bare Ta(110), ordered monolayer of the carboxylic acid C5H10O2 (R-COOH → RCOO* + ½ H2, R = butyl), 3.72 molecules per nm², 2 per cell
functional: rev-vdW-DF2
remark: this kind of calculation missed its lab check; such changes were mostly too negative; a carboxylate has bent over, and binds through its carbon too
change in work function on coating: -1.67 eV

ScCl3(C2H4)⁺(g) dissociating from its rearranged geometry to ScCl2(C2H4)⁺(g) and Cl(g)
functional: ωB97M-V//ωB97X-D3(BJ)
remark: not checked against measurements
dissociation energy at 0 K: 1.38 eV

dried amorphous SiO2 with 1.4 × 10¹⁴ free OH/cm² and strained, exposed surface Si, reaction [C6H5N]H* + MoCl5 → [C6H5N]MoCl4* + HCl at a full inhibitor layer of aniline (bound by aniline → C6H6N* + H*; 1.4 per nm²), less one molecule per cell,, A = 1.45 nm², P = 10 Pa
functional: transition-state theory on optB88-vdW//r2SCAN+rVV10
remark: not checked against measurements; one patch of a glass that a learned potential made; the slab has a lower form; with estimated vibrations
log10 of the net rate per site in s⁻¹, ignoring competing reactions (250 °C): -9.3
log10 of the net rate per site in s⁻¹, ignoring competing reactions (400 °C): -7.3
log10 of the net rate per site in s⁻¹, ignoring competing reactions (550 °C): -6.0

amorphous In-Ga-Zn oxide (In:Ga:Zn = 2:2:1), In atom (with a share of the trapped electrons; neighbours O at 2.17, 2.18, 2.20, 2.29 and 2.34 Å; nearest metal In at 2.83 Å; 4.95 Å from the defect) at interstitial H (charge -1; as a hydroxyl; nearest metals Ga at 2.4 Å, Zn at 2.4 Å, Ga at 2.6 Å, In at 2.8 Å and Zn at 2.9 Å)
functional: DFT-r2SCAN
remark: not checked against measurements; a learned potential made the glass; it may ionize in a larger cell; metals trap two of the electrons, and in HSE06 such forms are almost never as stable as charge +1; without the cell's charged background, about 0.2 eV higher per unit of positive charge; with the core hole its sign may differ
initial-state In 1s binding-energy shift (relative to its element's mean in the defect-free film): 0.34 eV
initial-state In 1s binding-energy shift (relative to the same atom without the defect): -0.20 eV

OH-terminated anatase TiO2(001) with 4.7 terminal OH groups per nm², reaction O-H* + Ti(NMe2)4 → O-Ti(NMe2)3* + HNMe2 (first ligand exchange), 1.28 nm² surface cell
functional: r2SCAN+rVV10
remark: this method missed its lab check on barriers; no saddle was found
activation barrier (from the start of the path): 0.00 eV
overall barrier (largest rise from any state to a later one, desorption included): 0.69 eV

the aqueous cleavage of the Si-C bond of Si(OSiH3)2(OH)-CH3 (a cluster model of a low-k organosilicate) by water, 3 further explicit waters, in pure water, an alternative to the lowest path found, direct path with no adduct
functional: ωB97M-V/SMD//B3LYP-D4
remark: this method missed its lab check
Gibbs energy barrier at 25 °C (largest rise from the reactants or any minimum reached first): 210.2 kJ/mol

Ga(OH) + H⁺ + 2e⁻ channel in the electron ionization of gas-phase GaH(OH)
functional: PBE0-D3(BJ)//ωB97X-D3(BJ)
remark: not checked against measurements
thermochemical threshold energy at 0 K: 14.69 eV

(10-10) surface of GaN with one OH group bound to each outermost gallium atom and one hydrogen atom to each outermost nitrogen atom, surface Ga atom (bonded to 4 N; 2.6 Å below the surface's top heavy atom; one of 6 alike)
functional: PBEsol ΔSCF on r2SCAN+rVV10 geometries
remark: its lab check passed, but had no case like this; its calibration, in a metal, may not carry over
core-level Ga 2p3/2 binding energy (from the vacuum level, calibrated to one measured line): 1122.13 eV

As substituting for one Nb atom at a depth of 1.2 Å in Si-terminated NbSi2(10-12), As does not stay on-site when relaxed
functional: r2SCAN+rVV10 on rescaled rev-vdW-DF2 geometries
remark: the same calculation in rev-vdW-DF2 missed its lab check on pure metals; metastable, as a structure with a displaced host atom lies lower
substitution energy (As taken from gaseous AsH3 minus 3/2 H2, Nb returned to solid Nb): 1.98 eV

reaction Mo((CH3)3CN)(N(CH3)2)* → Mo((CH3)3CN)* + N(CH3)2* on Mo(110)
functional: harmonic transition-state theory on RPBE//rev-vdW-DF2
remark: a bond is so stretched that an adsorbate may be little more than its pieces; a ligand is bound by another atom than usual
log10 of the backward rate constant in s⁻¹ (300 °C, per site at unit coverages): 5.5

chlorine-passivated Si0.5Ge0.5(100)-(2×1) surface with a single Cl on every dimer atom, reaction BCl3 → BCl2* + Cl* (with further changes of bonds, opening one of the surface's Si-Ge bonds), A = 1.22 nm², P = 10 Pa
functional: transition-state theory on ωB97M-V//r2SCAN+rVV10
remark: r2SCAN+rVV10 missed its lab check on sticking probabilities; one random arrangement of the alloy; other bonds change too; the product can fall back, so it assumes a further step that takes 1 s
log10 of the net rate per site in s⁻¹, ignoring competing reactions (150 °C): -23.0
log10 of the net rate per site in s⁻¹, ignoring competing reactions (250 °C): -21.1
log10 of the net rate per site in s⁻¹, ignoring competing reactions (350 °C): -19.8
log10 of the net rate per site in s⁻¹, ignoring competing reactions (450 °C): -18.9

m-ZrO2 (110) slab in vacuum (P21/c, 4 cation layers), without adsorbed species
functional: r2SCAN+rVV10
remark: not checked against measurements
mean cation Bader charge in cation layer 1 (counted from the surface, mean of both faces): 2.59 e
mean cation Bader charge in cation layer 2 (counted from the surface, mean of both faces): 2.64 e

decomposition of surface-bound CH3CO to surface-bound CH3C and oxygen adatom on Co(0001)
functional: harmonic transition-state theory on optB88-vdW//rev-vdW-DF2
remark: the same calculation in rev-vdW-DF2 missed its lab check on barriers
log10 of the forward rate constant in s⁻¹ (200 °C): 6.1
log10 of the forward rate constant in s⁻¹ (300 °C): 7.3
log10 of the forward rate constant in s⁻¹ (400 °C): 8.1
log10 of the backward rate constant in s⁻¹ (300 °C, per site at unit coverages): 0.3

diamond cubic Si [Fd-3m], Y on Si's site, charge -1, Y relaxed off the site, no free-carrier scattering
functional: HSE06 (partly with r2SCAN force constants) + T-matrix and Boltzmann transport
remark: the same calculation in r2SCAN missed its lab check on dopants that give free carriers; rough, as it's largely extrapolated to long waves; from a small supercell, whose images affect the defect strongly; rough, as an atom is too loosely held to be harmonic
lattice thermal conductivity at 300 K (1e21 defects/cm³): 11.3 W/(m K)

wz-AlN:Ca,Zr with 8.33% Ca and 8.33% Zr as percentages of all cation sites, (0001) growth plane, +1% biaxial strain, disorder represented by a single quasi-random Al40Ca4Zr4N48 supercell
functional: DFT-r2SCAN
remark: the same calculation in r2SCAN+rVV10 missed its lab check
electromechanical coupling kt²: 11.8 %

diamond-cubic Ge [Fd-3m], substitutional copper dopant
functional: HSE06 + a hydrogenic model with r2SCAN's band mass
remark: an unsure finite-size correction; spin-orbit coupling matters here, and is left out; less sure for a partly filled d or f shell; this method missed its lab check
transition level above valence band (0/-1): 0.01 eV
transition level below conduction band (0/-1): 0.75 eV
observed: Ge (Fd-3m): defect level above the valence band 0.33 eV (for Cu, acceptor), defect level below the conduction band 0.26 eV (for Cu, acceptor)

bulk SnO2 (P42/mnm) in which Ce substitutes for 6.25 mol% of the Sn (dopant density 1.7×10²¹ cm⁻³), neutral dopants in a periodic supercell, undoped r2SCAN lattice parameters, without SOC
functional: LAK on r2SCAN geometries
remark: not checked against measurements
calculated band gap of the undoped host: 2.191 eV

Al2Cu [I4/mcm], free-standing [100] nanowire (d = 0.43 nm), wire stoichiometry Al4Cu2, 6 atoms in the 1D unit cell
functional: DFT-r2SCAN
remark: partly reconstructed from the ideal cut
mean change in bond length on relaxing from the ideal cut: -0.8 %
largest distance between nuclei across the wire: 3.2 Å

dissociation of adsorbed Hf(NH)I2 into adsorbed Hf(NH)I and I on the Hf/N-terminated HfN(100) surface
functional: optB88-vdW//rev-vdW-DF2
remark: the same calculation in rev-vdW-DF2 missed its lab check; the program warned about an electronic state
activation barrier from the adsorbed reactant: 0.23 eV

regular Al-O bond near the interface of Al2O3 on Ga-terminated GaAs(001), 1.2 Å into the amorphous Al2O3 from interface 1, the upper cation-terminated (001) face of GaAs against Al2O3, total charge 0, reaction: Al-O + HF → Al-F + H-O
functional: r2SCAN + transition-state theory with a kT/h prefactor
remark: one path at one site in one model; the bonds that change differ from those named; may include a change elsewhere in the stack; not checked against measurements
log10 of the zero-point-corrected reverse rate per second (at 125 °C): -6.4
log10 of the zero-point-corrected reverse rate per second (at 400 °C): 1.7

monoclinic-phase HfO2(-111) with no adsorbates, reaction HfCp(NMe2)3 → Hf(C5H5)(NMe2)2* + NMe2* (dissociative adsorption), 1.31 nm² surface cell
functional: r2SCAN+rVV10
remark: not checked against measurements
reaction energy (from the separated reactants to the product): -2.94 eV
reaction energy (from the separated reactants to the product, at the best site found): -3.90 eV

Al-terminated θ-CuAl2(110) / 4 atomic planes of W2N (fcc metal with ordered N in half of its octahedral holes)(001) / Al-terminated θ-CuAl2(110) junction, layers given from bottom to top, coincidence supercell of 5:6:5 surface cells, strain ≤ 3.7%, close-packed directions rotated by 16° then 16° from one crystal to the next
functional: PBEsol + Landauer transport
remark: the same calculation in r2SCAN missed its lab check on sharp joins of pure metals; an idealized interface; may not be converged; a lower structure may exist
specific resistance: 3.55 fΩ m²
mean electron reflection probability: 76.6 %
Landauer conductance per area: 0.2162 ×10¹⁵ S/m²

gas-phase reaction CH2CHCHCH2 → CH2CCCH2 + H2
functional: ωB97M-V//PBE0-D3(BJ)
remark: not checked against measurements
reaction enthalpy at 298 K: 213.1 kJ/mol

rutile TiO2 with 2 Ti replaced by Al and 1 oxygen vacancy in a supercell of 8 formula units, lowest-energy configuration found, (001) film under +1% biaxial strain, space group Cm
functional: DD-PBE0 on r2SCAN+rVV10 geometries
remark: not checked against measurements
calculated band gap: 3.8 eV